Calculated properties

* amorphous SiOCN with 11% H (modelled as Si40O40N18C10H14), reaction Si-C + CH3OH → Si-OCH3 + H-C of one molecule with one Si-C bond, at one 1.98 Å bond picked for a low transition state and for a low product, with the attacked Si bonded to 2 O, 1 N and 1 C, and the leaving C to 2 H and 2 Si at angles of 97°, 109° and 140° to the bond: PBE0-D3(BJ) on r2SCAN+rVV10 geometries (remark: the glass is a bond-switching model) computed Eg(Γ) before the molecule arrives 6.46 eV, computed Γ-point band gap of the supercell in the pre-reaction complex 6.50 eV, computed Eg(Γ) at the transition state 5.98 eV, computed product-state energy gap of the cell at the Gamma point 6.56 eV
* SnO₂ with an amorphous structure, reaction Sn-O + H2O → Sn-OH + H-O of one molecule with one Sn-O bond, one site chosen for a low-lying TS, d(Sn–O) = 1.93 Å, ∠Sn–O–Sn = 128°, 5 O on the attacked Sn, 2 Sn on the leaving O: PBE0-D3(BJ) on r2SCAN+rVV10 geometries (remark: a learned potential made the glass; the attacked bond doesn't fully break) computed Eg(Γ) at the transition state 3.11 eV, computed product-state energy gap of the cell at the Gamma point 2.97 eV